{"compound": "WS2 (4 layers, stacking order AbA CaC BcB CbC)", "system": "site order: bottom to top, uppercase = anion", "method": "r2SCAN+rVV10", "remark": "not checked against measurements", "mean on-site electrostatic potential of layer 2 with respect to that of layer 1 (layers labeled from the bottom) [mV]": 60.7, "areal density of electrons transferred upward from layer 1 to layer 2 [×10¹² cm⁻²]": -1.71, "mean on-site electrostatic potential of layer 3 with respect to that of layer 2 (layers labeled from the bottom) [mV]": 54.5, "areal density of electrons transferred upward from layer 2 to layer 3 [×10¹² cm⁻²]": -1.68, "mean on-site electrostatic potential of layer 4 with respect to that of layer 3 (layers labeled from the bottom) [mV]": -7.1, "areal density of electrons transferred upward from layer 3 to layer 4 [×10¹² cm⁻²]": 0.10}
{"compound": "5-layer stack of WSe2 in AbA CaC AbA BcB CaC stacking", "system": "site order: bottom to top, uppercase = anion", "method": "rev-vdW-DF2 with spin-orbit coupling", "remark": "not checked against measurements", "mean on-site electrostatic potential of layer 2 with respect to that of layer 1 (layers labeled from the bottom) [mV]": 59.7, "mean on-site electrostatic potential of layer 3 with respect to that of layer 2 (layers labeled from the bottom) [mV]": -51.2, "mean on-site electrostatic potential of layer 4 with respect to that of layer 3 (layers labeled from the bottom) [mV]": -53.0, "mean on-site electrostatic potential of layer 5 with respect to that of layer 4 (layers labeled from the bottom) [mV]": -61.3}
{"compound": "5-layer stack of BN in Ab Ca Ab Ca Ab stacking", "system": "site order: bottom to top, uppercase = anion", "method": "rev-vdW-DF2 with spin-orbit coupling", "remark": "not checked against measurements", "mean on-site electrostatic potential of layer 2 with respect to that of layer 1 (layers labeled from the bottom) [mV]": -102.9, "mean on-site electrostatic potential of layer 3 with respect to that of layer 2 (layers labeled from the bottom) [mV]": 131.7, "mean on-site electrostatic potential of layer 4 with respect to that of layer 3 (layers labeled from the bottom) [mV]": -131.7, "mean on-site electrostatic potential of layer 5 with respect to that of layer 4 (layers labeled from the bottom) [mV]": 102.9}
{"compound": "4-layer MoS2 with AbA BcB CbC AcA stacking", "system": "site order: bottom to top, uppercase = anion", "method": "rev-vdW-DF2 with spin-orbit coupling", "remark": "not checked against measurements", "mean on-site electrostatic potential of layer 2 with respect to that of layer 1 (layers labeled from the bottom) [mV]": -53.0, "mean on-site electrostatic potential of layer 3 with respect to that of layer 2 (layers labeled from the bottom) [mV]": 0.0, "mean on-site electrostatic potential of layer 4 with respect to that of layer 3 (layers labeled from the bottom) [mV]": 53.0}
{"compound": "8-layer stack of H-MoTe2 in AbA BcB CaC AbA BcB CaC AbA BcB stacking", "system": "site order: bottom to top, uppercase = anion", "method": "rev-vdW-DF2 with spin-orbit coupling", "remark": "not checked against measurements", "mean on-site electrostatic potential of layer 2 with respect to that of layer 1 (layers labeled from the bottom) [mV]": -49.5, "mean on-site electrostatic potential of layer 3 with respect to that of layer 2 (layers labeled from the bottom) [mV]": -59.2, "mean on-site electrostatic potential of layer 4 with respect to that of layer 3 (layers labeled from the bottom) [mV]": -58.9, "mean on-site electrostatic potential of layer 5 with respect to that of layer 4 (layers labeled from the bottom) [mV]": -58.8, "mean on-site electrostatic potential of layer 6 with respect to that of layer 5 (layers labeled from the bottom) [mV]": -58.8, "mean on-site electrostatic potential of layer 7 with respect to that of layer 6 (layers labeled from the bottom) [mV]": -58.9}
{"compound": "3-layer stack of InSe in AbbA BaaB AbbA stacking", "system": "site order: bottom to top, uppercase = anion", "method": "HSE06 on r2SCAN+rVV10 geometries", "remark": "not checked against measurements", "mean on-site electrostatic potential of layer 2 with respect to that of layer 1 (layers labeled from the bottom) [mV]": 12.3, "mean on-site electrostatic potential of layer 3 with respect to that of layer 2 (layers labeled from the bottom) [mV]": -12.3}
{"compound": "a stack of α-In2Se3-type Ga2Se3 (fourfold side up), α-In2Se3-type Ga2Se3 (fourfold side up) and α-In2Se3-type Ga2Se3 (fourfold side down) (bottom to top) in AcBbA BaCcB CaAbC stacking", "system": "sites lettered from the bottom, anions in capitals", "method": "rev-vdW-DF2 with spin-orbit coupling", "remark": "not checked against measurements; rough, as the gap is nearly or fully closed", "mean on-site electrostatic potential of layer 2 with respect to that of layer 1 (layers labeled from the bottom) [mV]": 808.8, "mean on-site electrostatic potential of layer 3 with respect to that of layer 2 (layers labeled from the bottom) [mV]": -129.9}
{"compound": "3-layer stack of GaSe in AbbA CaaC AbbA stacking", "system": "site order: bottom to top, uppercase = anion", "method": "rev-vdW-DF2", "remark": "not checked against measurements", "mean on-site electrostatic potential of layer 2 with respect to that of layer 1 (layers labeled from the bottom) [mV]": 35.9, "mean on-site electrostatic potential of layer 3 with respect to that of layer 2 (layers labeled from the bottom) [mV]": -35.9}
{"compound": "4-layer-thick MoSe2 film with an AbA–CaC–AcA–CaC stacking pattern", "system": "site order: bottom to top, uppercase = anion", "method": "HSE06 on r2SCAN+rVV10 geometries", "remark": "not checked against measurements", "mean on-site electrostatic potential of layer 2 with respect to that of layer 1 (layers labeled from the bottom) [mV]": 53.0, "mean on-site electrostatic potential of layer 3 with respect to that of layer 2 (layers labeled from the bottom) [mV]": 0.3, "mean on-site electrostatic potential of layer 4 with respect to that of layer 3 (layers labeled from the bottom) [mV]": -7.5}
{"compound": "a 3-layer stack of α-In2Se3 (fourfold side down) in AbBcA CbBaC AbBcA stacking", "system": "sites lettered from the bottom, anions in capitals", "method": "r2SCAN+rVV10", "remark": "not checked against measurements; rough, as the gap is nearly or fully closed", "mean on-site electrostatic potential of layer 2 with respect to that of layer 1 (layers labeled from the bottom) [mV]": -862.1, "areal density of electrons transferred upward from layer 1 to layer 2 [×10¹² cm⁻²]": -11.16, "mean on-site electrostatic potential of layer 3 with respect to that of layer 2 (layers labeled from the bottom) [mV]": -837.8, "areal density of electrons transferred upward from layer 2 to layer 3 [×10¹² cm⁻²]": -11.87}